Computed values

- CaV2Ga4 (space group I4/mmm), Vac_V^0 defect, 28-atom cell, chemical potentials of the pure elements: DFT-r2SCAN (remark: doubtful: the cells may be in different spin or electronic states, so their differences needn't come from the stated change) formation energy -0.26 eV
- RuBr3 (space group P63/mcm), Br_i^0 defect, Ru-rich limit, 24-atom supercell: BEEF-vdW (remark: doubtful: it includes the strain energy of another functional's geometry) formation energy 2.65 eV
- TiMo3C2N2 (space group P-6m2), V_Mo^0 defect (next to 3 C and 3 N), 32-atom cell, chemical potentials of the pure elements: rSCAN (remark: doubtful: it includes the strain energy of another functional's geometry) formation energy 2.51 eV
- Sc3Si5 (space group P31m), V_Si^0 defect (6-fold site), Sc-rich limit, 24-atom supercell: DFT-PBEsol formation energy -0.12 eV
- Ca2IrO4 (space group Cmmm), V_O^0 defect (4-fold site), 28-atom cell, chemical potentials of the pure elements: DFT-HSE06 (remark: doubtful: it includes the strain energy of another functional's geometry) formation energy 3.36 eV
- Zn8S5SeTe2 (space group P3m1), S_Te^0 defect (site 1 of 2), 64-atom cell, chemical potentials of the pure elements: DFT-r2SCAN formation energy -1.20 eV
- TaNbO5 (space group P2/m), Nb_i^0 defect, 28-atom cell, chemical potentials of the pure elements: DFT (LDA) (remark: doubtful: it includes the strain energy of another functional's geometry) formation energy -0.01 eV
- Ba2SrPd4Sn3 (space group P-4m2), neutral Ba vacancy, 30-atom cell, from the pure elements: vdW-DF2 (remark: doubtful: it includes the strain energy of another functional's geometry) formation energy 1.62 eV